Calculated properties

Task: estimate the r2SCAN+U+rVV10 result for CoBr$_2$ (P$\bar{3}$m1).
Answer: E$_f$ -0.68 eV/atom
Experiment gives it a formation enthalpy of -220.9 kJ/mol (C6, 298 K).

Q: What does r2SCAN meta-GGA give for K$_2$BaCr$_2$O$_8$ (R$\bar{3}$m)?
A: The E$_f$ is -2.37 eV/atom.

Q: What does r2SCAN+rVV10 give for matlockite-type PbIF?
A: The E$_f$ is -1.69 eV/atom.

Task: estimate the r2SCAN meta-GGA result for CsCuAlF$_6$ (Pnma).
Answer: E$_f$ -3.07 eV/atom

Task: estimate the r2SCAN meta-GGA result for double perovskite Ba$_2$DyNbO$_6$.
Answer: E$_f$ -3.40 eV/atom

Q: What does r2SCAN+rVV10 give for Cs$_2$Zn$_3$S$_4$ (Ibam)?
A: The E$_f$ is -1.19 eV/atom.

Task: estimate the r2SCAN+rVV10 result for BiGe$_5$Te$_4$ (I4/mmm).
Answer: E$_f$ 0.05 eV/atom

Task: estimate the r2SCAN meta-GGA result for ordered Ba$_{1.5}$Ca$_{0.5}$GeO$_4$ (P$\bar{3}$m1).
Answer: E$_f$ -2.75 eV/atom

Q: What does r2SCAN+U give for Sr6FeTi3O14 (P4mm)?
A: The E$_f$ is -3.16 eV/atom.

Task: estimate the r2SCAN meta-GGA result for Al(SO4)F (C2/c).
Answer: E$_f$ -2.37 eV/atom

Task: estimate the r2SCAN meta-GGA result for RbAsO2 (Pbcm).
Answer: E$_f$ -1.64 eV/atom

Q: What does r2SCAN meta-GGA give for tetragonal LiBO$_2$?
A: The E$_f$ is -2.56 eV/atom.
Measurements on LiBO2 (P21/c) find a formation enthalpy of -1032.2 kJ/mol (298.15 K).

Task: estimate the r2SCAN meta-GGA result for Ca$_2$Mg$_2$As$_2$O (I4/mmm).
Answer: E$_f$ -1.75 eV/atom

Q: What does r2SCAN+rVV10 give for Ba2GeTe2Se2 (P21/m)?
A: The E$_f$ is -1.45 eV/atom.

Q: What does r2SCAN meta-GGA give for Sr(OH)$_2$ (Pnma)?
A: The E$_f$ is -1.97 eV/atom.
As measured, Sr(OH)2 (Pnma) has a formation enthalpy of -959 kJ/mol, or -1.988 eV/atom (298 K).

Q: What does r2SCAN+rVV10 give for Rb2CuCl3 (Pnma)?
A: The E$_f$ is -1.74 eV/atom.